Computed values

Y-Ag-Zn compound YAg2Zn3 (P6/mmm, hexagonal) | r2SCAN | unscreened plasma energy of free electrons: 5.38 eV | least unscreened plasma energy over polarisations: 4.98 eV | lowest plasmon: 10.28 eV | plasmonic quality −ε1/ε2 at 633 nm: 0.85 | sunlight absorbed by an opaque piece: 33 % | daylight through a 10 nm film: 43 %
Zr-Sn compound Zr3Sn (Cmcm, orthorhombic) | r2SCAN | unscreened plasma energy of free electrons: 2.85 eV | least unscreened plasma energy over polarisations: 2.56 eV | lowest plasmon: 16.34 eV | sunlight absorbed by an opaque piece: 44 % | daylight through a 10 nm film: 23 % | width of hyperbolic range: 0.00 eV